Calculated properties

We ran r2SCAN+rVV10 on bare HfO2(001) (monoclinic, rearranged, 2.8 O replaced per nm², 2 F added per O removed) (1.05 nm² cell) and found that its mean net atomic charge (Bader) of added F with 2 Hf neighbours is -0.77 e and its r(F-Hf), average bond length for added F atoms bonded to 2 Hf is 2.132 Å.